First-principles data

YCu2ScSe4 (space group P3m1, no. 156) | HSE06 hybrid DFT | theoretical smallest valence-to-conduction band separation at the same k-point: 2.31 eV | bandgap calculated with spin–orbit coupling (SOC): 1.74 eV | density: 5.36 g/cm3 | energy above the lowest-energy combination of other phases: 18 meV/atom
La6Nd2O10NF (space group P2/m, no. 10) | r2SCAN meta-GGA (remark: 4f moments left out) | total magnetic moment per atom: 0.00 μB per atom
Ca4Be3(SeO4)F12 (space group P-4, no. 81) | r2SCAN+U, scaled to measurement | Mn²⁺ emission energy (r2SCAN+U): 2.59 eV
Y6Zr3N8F2 (space group R-3m) | r2SCAN+rVV10 | density: 6.21 g/cm3 | energy above the lowest-energy combination of other phases: 32 meV/atom | atomisation energy per atom: 6.77 eV/atom | density of states at the Fermi level: 0.20 per eV per atom
Sr6Ce2O9 (space group C2/m, no. 12) | HSE06 hybrid DFT | theoretical smallest valence-to-conduction band separation at the same k-point: 1.89 eV
TaNbAuC (space group R-3m, no. 166) | r2SCAN meta-GGA | cell volume per atom: 14.9 Å³/atom
NaLiMgSiTe4 (space group Pc, no. 7) | HSE06 hybrid DFT | total magnetic moment per atom: 0.00 μB per atom
Lu27In7ZrN35 (space group R3, no. 146) | r2SCAN meta-GGA | total magnetic moment per atom: 0.00 μB per atom
InGaF4 (space group P21/c, no. 14) | DD-r2SCANH with spin-orbit coupling | Eg^dir − Eg (DD-r2SCANH): 0.01 eV
Na2NbO2(AsO4) (space group C2/c, no. 15) | HSE06 hybrid DFT | theoretical smallest valence-to-conduction band separation at the same k-point: 5.00 eV
HfNi15Cu14H16(001) surface (space group P4, no. 75) | r2SCAN meta-GGA (remark: on the HfNi4H5 side of (001), nearest to H and Ni) | r2SCAN activation energy for H2 dissociation from the gas phase: 0.14 eV
Nb6I13F (space group Cc, no. 9) | r2SCAN+rVV10 | total magnetic moment per atom: 0.00 μB per atom